Computed values

We ran r2SCAN meta-GGA on an O atom (bonded to 3 Ga; 2.66 Å from the defect) at an O vacancy with one H 2.4 Å away (charge -1; as H on metal; the missing O was bonded to 1 Ga and 2 Zn; the metals nearest to the vacant site are Ga at 1.4 Å, Zn at 1.6 Å, Zn at 1.7 Å, Ga at 3.3 Å and Ga at 3.4 Å) in amorphous Ga-Zn-O with Ga:Zn = 1:1 (remark: not checked against measurements; a learned potential made the glass; metals trap two of the electrons; without the cell's charged background, about 0.2 eV higher per unit of positive charge; with the core hole its sign may differ) and found that its initial-state chemical shift of the O 1s binding energy from its mean in the defect-free film is 0.35 eV and its initial-state O 1s core-level binding energy shift relative to the same atom in the defect-free structure is 0.14 eV.
When an O atom (bonded to 4 In; 2.67 Å from the defect) (the higher in shift of 2 such) at an O vacancy holding two H (charge 0; as two H on metals; the missing O was bonded to 3 In and 1 Ga; nearest metals In at 2.1 Å, Ga at 2.2 Å, In at 2.3 Å, In at 2.4 Å and In at 3.3 Å) in amorphous In-Ga oxide (In:Ga = 3:1) is calculated with r2SCAN meta-GGA (remark: not checked against measurements; a learned potential made the glass; with the core hole its sign may differ), the initial-state chemical shift of the O 1s binding energy from its mean in the defect-free film is 0.24 eV and the initial-state O 1s core-level binding energy shift relative to the same atom in the defect-free structure is 0.11 eV.
When an O atom (neighbours In at 2.10 Å (which has 5 O), In at 2.14 Å (5 O), In at 2.19 Å (5 O); 3.18 Å from the defect) at an O vacancy (charge +2; the missing O was bonded to 3 In; nearest metals In at 2.3 Å, In at 2.5 Å, In at 3.2 Å, In at 3.6 Å and In at 3.7 Å) in amorphous In-Zn oxide (In:Zn = 5:1) is calculated with r2SCAN meta-GGA (remark: not checked against measurements; a learned potential made the glass; includes a lasting rearrangement of the glass; without the cell's charged background, about 0.2 eV higher per unit of positive charge; with the core hole its sign may differ), the initial-state chemical shift of the O 1s binding energy from its mean in the defect-free film is 0.04 eV and the initial-state O 1s core-level binding energy shift relative to the same atom in the defect-free structure is -0.50 eV.
We ran r2SCAN meta-GGA on an O atom (bonded to 3 Ga; 3.55 Å from the defect) at an O vacancy holding two H (charge 0; as two H on metals; the missing O was bonded to 3 Ga and 1 Zn; nearest metals Ga at 1.7 Å, Ga at 2.0 Å, Ga at 2.4 Å, Zn at 2.7 Å and Ga at 3.5 Å) in In-Ga-Zn oxide (amorphous, 1:4:1 metal atomic ratio) (remark: not checked against measurements; a learned potential made the glass; with the core hole its sign may differ) and found that its initial-state chemical shift of the O 1s binding energy from its mean in the defect-free film is 0.23 eV and its initial-state O 1s core-level binding energy shift relative to the same atom in the defect-free structure is -0.25 eV.
We ran r2SCAN meta-GGA on an O atom (bonded to 3 Ga; 2.68 Å from the defect) at an O vacancy holding one H (charge -1; as H on metal; the missing O was bonded to 3 Ga; nearest metals Ga at 1.9 Å, Ga at 2.1 Å, Ga at 2.2 Å, Ga at 3.2 Å and Ga at 3.3 Å) in amorphous In-Ga-O with In:Ga = 1:5 (remark: not checked against measurements; a learned potential made the glass; metals trap two of the electrons, and in HSE06 such forms are almost never as stable as charge +1; without the cell's charged background, about 0.2 eV higher per unit of positive charge; with the core hole its sign may differ) and found that its initial-state chemical shift of the O 1s binding energy from its mean in the defect-free film is 0.06 eV and its initial-state O 1s core-level binding energy shift relative to the same atom in the defect-free structure is 0.25 eV.
When an O atom (bonded to 3 Ga; 3.13 Å from the defect) at interstitial H (charge +1; as a hydroxyl; nearest metals Ga at 2.2 Å, Ga at 2.4 Å, Ga at 2.6 Å, Ga at 3.1 Å and Zn at 3.3 Å) in amorphous Ga-Zn oxide (Ga:Zn = 2:1) is calculated with r2SCAN meta-GGA (remark: not checked against measurements; a learned potential made the glass; without the cell's charged background, about 0.2 eV higher per unit of positive charge; with the core hole its sign may differ), the initial-state chemical shift of the O 1s binding energy from its mean in the defect-free film is 0.02 eV and the initial-state O 1s core-level binding energy shift relative to the same atom in the defect-free structure is -0.01 eV.
When an O atom (bonded to 2 In and 2 Zn; 3.98 Å from the defect) at interstitial H (charge -1; as H on metal; nearest metals In at 1.9 Å, In at 1.9 Å, Ga at 3.2 Å, Ga at 3.3 Å and Ga at 3.3 Å) in In-Ga-Zn oxide (amorphous, 3:1:1 metal atomic ratio) is calculated with r2SCAN meta-GGA (remark: not checked against measurements; a learned potential made the glass; usually not the lowest form at this charge; without the cell's charged background, about 0.2 eV higher per unit of positive charge; with the core hole its sign may differ), the initial-state chemical shift of the O 1s binding energy from its mean in the defect-free film is -0.24 eV and the initial-state O 1s core-level binding energy shift relative to the same atom in the defect-free structure is -0.10 eV.
When an O atom (bonded to 3 In; 2.96 Å from the defect) at two interstitial H from a split H2 (charge 0; as one H on metal and a hydroxyl; the metals nearest to either H are In at 1.9 Å, In at 2.0 Å, In at 2.5 Å, In at 2.6 Å and In at 2.7 Å) in In-Ga-Zn oxide (amorphous, 10:1:1 metal atomic ratio) is calculated with r2SCAN meta-GGA (remark: not checked against measurements; a learned potential made the glass; with the core hole its sign may differ), the initial-state chemical shift of the O 1s binding energy from its mean in the defect-free film is -0.35 eV and the initial-state O 1s core-level binding energy shift relative to the same atom in the defect-free structure is 0.10 eV.
We ran r2SCAN meta-GGA on an O atom (bonded to 1 In and 2 Ga; 3.46 Å from the defect) at an O vacancy (charge 0; the missing O was bonded to 3 Ga; nearest metals Ga at 1.5 Å, Ga at 1.6 Å, Ga at 2.4 Å, In at 3.4 Å and Ga at 3.4 Å) in amorphous In-Ga-O with In:Ga = 1:1 (remark: not checked against measurements; a learned potential made the glass; with the core hole its sign may differ) and found that its initial-state chemical shift of the O 1s binding energy from its mean in the defect-free film is -0.02 eV and its initial-state O 1s core-level binding energy shift relative to the same atom in the defect-free structure is -0.12 eV.
We ran r2SCAN meta-GGA on an O atom (bonded to 2 In and 1 Ga; 2.87 Å from the defect) at interstitial H (charge +1; as a hydroxyl; nearest metals Ga at 2.5 Å, In at 2.7 Å, Ga at 2.9 Å, In at 3.1 Å and Zn at 3.1 Å) in InGaZnO4 quenched into the amorphous state at 3 K ps⁻¹ (remark: not checked against measurements; a learned potential made the glass; without the cell's charged background, about 0.2 eV higher per unit of positive charge; with the core hole its sign may differ) and found that its initial-state chemical shift of the O 1s binding energy from its mean in the defect-free film is 0.24 eV and its initial-state O 1s core-level binding energy shift relative to the same atom in the defect-free structure is 0.17 eV.
We ran r2SCAN meta-GGA on an O atom (bonded to 3 Ga; 2.92 Å from the defect) at an O vacancy with one H 3.9 Å away (charge +1; as H on metal; the missing O was bonded to 3 Ga; the metals nearest to the vacant site are Ga at 1.8 Å, Ga at 2.1 Å, Ga at 2.4 Å, Ga at 2.9 Å and Ga at 3.2 Å) in amorphous Ga-Zn-O with Ga:Zn = 5:1 (remark: not checked against measurements; a learned potential made the glass; without the cell's charged background, about 0.2 eV higher per unit of positive charge; with the core hole its sign may differ) and found that its initial-state chemical shift of the O 1s binding energy from its mean in the defect-free film is 0.80 eV and its initial-state O 1s core-level binding energy shift relative to the same atom in the defect-free structure is 0.49 eV.
We ran r2SCAN meta-GGA on an O atom (bonded to 2 In and 1 Ga; 3.71 Å from the defect) at an O vacancy (charge 0; the missing O was bonded to 2 In and 1 Ga; nearest metals In at 1.9 Å, In at 2.1 Å, Ga at 2.2 Å, In at 3.6 Å and In at 3.6 Å) in amorphous In-Ga-O with In:Ga = 2:1 (remark: not checked against measurements; a learned potential made the glass; it may ionize in a larger cell; with the core hole its sign may differ) and found that its initial-state chemical shift of the O 1s binding energy from its mean in the defect-free film is -0.06 eV and its initial-state O 1s core-level binding energy shift relative to the same atom in the defect-free structure is 0.01 eV.
We ran r2SCAN meta-GGA on an O atom (bonded to 1 In and 3 Zn; 3.24 Å from the defect) at an O vacancy (charge 0; the missing O was bonded to 4 Zn; nearest metals Zn at 1.6 Å, Zn at 1.8 Å, Zn at 1.9 Å, Zn at 2.6 Å and Ga at 3.5 Å) in In-Ga-Zn oxide (amorphous, 1:3:6 metal atomic ratio) (remark: not checked against measurements; a learned potential made the glass; with the core hole its sign may differ) and found that its initial-state chemical shift of the O 1s binding energy from its mean in the defect-free film is -0.53 eV and its initial-state O 1s core-level binding energy shift relative to the same atom in the defect-free structure is -0.04 eV.
We ran r2SCAN meta-GGA on an O atom (bonded to 4 In; 3.04 Å from the defect) at an O vacancy (charge 0; the missing O was bonded to 2 In and 1 Ga; nearest metals In at 1.5 Å, In at 1.8 Å, Ga at 2.2 Å, In at 3.6 Å and Ga at 3.7 Å) in amorphous In-Ga-Zn oxide (In:Ga:Zn = 3:2:1) (remark: not checked against measurements; a learned potential made the glass; the structure isn't a minimum in HSE06; with the core hole its sign may differ) and found that its initial-state chemical shift of the O 1s binding energy from its mean in the defect-free film is 0.14 eV and its initial-state O 1s core-level binding energy shift relative to the same atom in the defect-free structure is 0.06 eV.
We ran r2SCAN meta-GGA on an O atom (bonded to 1 In and 2 Ga; 3.93 Å from the defect) at an O vacancy with one H 6.0 Å away (charge -1; as H on metal; the missing O was bonded to 1 In and 2 Ga; the metals nearest to the vacant site are In at 2.0 Å, Zn at 2.3 Å, Ga at 2.5 Å, Ga at 3.0 Å and In at 3.1 Å) in amorphous In-Ga-Zn oxide (In:Ga:Zn = 2:3:1) (remark: not checked against measurements; a learned potential made the glass; it may ionize in a larger cell; metals trap two of the electrons, and in HSE06 such forms are almost never as stable as charge +1; without the cell's charged background, about 0.2 eV higher per unit of positive charge; with the core hole its sign may differ) and found that its initial-state chemical shift of the O 1s binding energy from its mean in the defect-free film is -0.01 eV and its initial-state O 1s core-level binding energy shift relative to the same atom in the defect-free structure is 0.27 eV.
When an O atom (bonded to 2 In and 2 Zn; 3.42 Å from the defect) at an O vacancy holding one H (charge -1; as H on metal; the missing O was bonded to 2 In and 2 Zn; nearest metals Zn at 1.9 Å, In at 2.1 Å, In at 2.3 Å, Zn at 2.7 Å and Zn at 3.2 Å) in amorphous In-Zn oxide (In:Zn = 1:2) is calculated with r2SCAN meta-GGA (remark: not checked against measurements; a learned potential made the glass; it may ionize in a larger cell; metals trap two of the electrons, and in HSE06 such forms are almost never as stable as charge +1; without the cell's charged background, about 0.2 eV higher per unit of positive charge; with the core hole its sign may differ), the initial-state chemical shift of the O 1s binding energy from its mean in the defect-free film is -0.10 eV and the initial-state O 1s core-level binding energy shift relative to the same atom in the defect-free structure is -0.10 eV.
When an O atom (bonded to 2 In and 1 Ga; 3.00 Å from the defect) at an O vacancy (charge +2; the missing O was bonded to 1 In and 2 Ga; nearest metals Ga at 2.4 Å, In at 2.5 Å, Ga at 2.5 Å, Zn at 2.9 Å and Zn at 3.3 Å) in In-Ga-Zn oxide (amorphous, 1:3:2 metal atomic ratio) is calculated with r2SCAN meta-GGA (remark: not checked against measurements; a learned potential made the glass; without the cell's charged background, about 0.2 eV higher per unit of positive charge; with the core hole its sign may differ), the initial-state chemical shift of the O 1s binding energy from its mean in the defect-free film is 0.07 eV and the initial-state O 1s core-level binding energy shift relative to the same atom in the defect-free structure is 0.25 eV.
We ran r2SCAN meta-GGA on an O atom (bonded to 3 Ga; to 4 Ga without the defect; 3.93 Å from the defect) at interstitial H (charge -1; as a hydroxyl; nearest metals Ga at 2.4 Å, Ga at 2.5 Å, Ga at 2.7 Å, Ga at 3.3 Å and Ga at 3.3 Å) in amorphous Ga2O3 (remark: not checked against measurements; a learned potential made the glass; metals trap two of the electrons; includes a lasting rearrangement of the glass; without the cell's charged background, about 0.2 eV higher per unit of positive charge; with the core hole its sign may differ) and found that its initial-state chemical shift of the O 1s binding energy from its mean in the defect-free film is -0.01 eV and its initial-state O 1s core-level binding energy shift relative to the same atom in the defect-free structure is 0.58 eV.
When an O atom (bonded to 2 In and 2 Zn; 3.14 Å from the defect) at an O vacancy (charge 0; the missing O was bonded to 4 Zn; nearest metals Zn at 1.6 Å, Zn at 1.8 Å, Zn at 1.9 Å, Zn at 2.1 Å and Zn at 3.5 Å) in amorphous In-Zn-O with In:Zn = 1:3 is calculated with r2SCAN meta-GGA (remark: not checked against measurements; a learned potential made the glass; with the core hole its sign may differ), the initial-state chemical shift of the O 1s binding energy from its mean in the defect-free film is 0.03 eV and the initial-state O 1s core-level binding energy shift relative to the same atom in the defect-free structure is 0.24 eV.
We ran r2SCAN meta-GGA on an O atom (bonded to 1 Ga and 3 Zn; to 1 Ga and 2 Zn without the defect; 3.01 Å from the defect) at interstitial H (charge -1; as a hydroxyl; nearest metals Zn at 2.4 Å, Zn at 2.4 Å, Zn at 2.7 Å, Zn at 2.9 Å and Ga at 3.3 Å) in amorphous Ga-Zn-O with Ga:Zn = 1:2 (remark: not checked against measurements; a learned potential made the glass; metals trap two of the electrons, and in HSE06 such forms are almost never as stable as charge +1; includes a lasting rearrangement of the glass; without the cell's charged background, about 0.2 eV higher per unit of positive charge; with the core hole its sign may differ) and found that its initial-state chemical shift of the O 1s binding energy from its mean in the defect-free film is 0.53 eV and its initial-state O 1s core-level binding energy shift relative to the same atom in the defect-free structure is 0.27 eV.
We ran r2SCAN meta-GGA on an O atom (bonded to 1 In and 2 Zn; 2.44 Å from the defect) at interstitial H (charge +1; as a hydroxyl; nearest metals In at 2.6 Å, In at 2.6 Å, Zn at 2.7 Å, Zn at 2.7 Å and In at 3.0 Å) in In-Ga-Zn oxide (amorphous, 5:1:6 metal atomic ratio) (remark: not checked against measurements; a learned potential made the glass; without the cell's charged background, about 0.2 eV higher per unit of positive charge; with the core hole its sign may differ) and found that its initial-state chemical shift of the O 1s binding energy from its mean in the defect-free film is -0.50 eV and its initial-state O 1s core-level binding energy shift relative to the same atom in the defect-free structure is -0.28 eV.
We ran r2SCAN meta-GGA on an O atom (bonded to 2 In and 2 Zn; 3.81 Å from the defect) (the higher in shift of 2 such) at interstitial H (charge -1; as a hydroxyl; nearest metals In at 2.6 Å, In at 2.7 Å, In at 3.2 Å, In at 3.2 Å and In at 3.4 Å) in amorphous In-Zn-O with In:Zn = 1:1 (remark: not checked against measurements; a learned potential made the glass; it may ionize in a larger cell; metals trap two of the electrons, and in HSE06 such forms are almost never as stable as charge +1; without the cell's charged background, about 0.2 eV higher per unit of positive charge; with the core hole its sign may differ) and found that its initial-state chemical shift of the O 1s binding energy from its mean in the defect-free film is -0.01 eV and its initial-state O 1s core-level binding energy shift relative to the same atom in the defect-free structure is -0.09 eV.
We ran r2SCAN meta-GGA on an O atom (bonded to 2 In and 1 Zn; 3.75 Å from the defect) at an O vacancy holding two H (charge 0; as two H on metals; the missing O was bonded to 2 In and 2 Zn; nearest metals In at 2.2 Å, In at 2.2 Å, Zn at 2.4 Å, Zn at 3.1 Å and Zn at 3.1 Å) in amorphous In-Ga-Zn oxide (In:Ga:Zn = 2:1:3) (remark: not checked against measurements; a learned potential made the glass; with the core hole its sign may differ) and found that its initial-state chemical shift of the O 1s binding energy from its mean in the defect-free film is -0.32 eV and its initial-state O 1s core-level binding energy shift relative to the same atom in the defect-free structure is -0.04 eV.
We ran r2SCAN meta-GGA on an O atom (bonded to 1 In and 3 Zn; 3.20 Å from the defect) at interstitial H (charge -1; as a hydroxyl; nearest metals Zn at 2.4 Å, Zn at 2.4 Å, Zn at 2.4 Å, Zn at 2.6 Å and Zn at 2.7 Å) in amorphous In-Zn-O with In:Zn = 1:5 (remark: not checked against measurements; a learned potential made the glass; metals trap two of the electrons, and in HSE06 such forms are almost never as stable as charge +1; includes a lasting rearrangement of the glass; without the cell's charged background, about 0.2 eV higher per unit of positive charge; with the core hole its sign may differ) and found that its initial-state chemical shift of the O 1s binding energy from its mean in the defect-free film is 0.13 eV and its initial-state O 1s core-level binding energy shift relative to the same atom in the defect-free structure is -0.11 eV.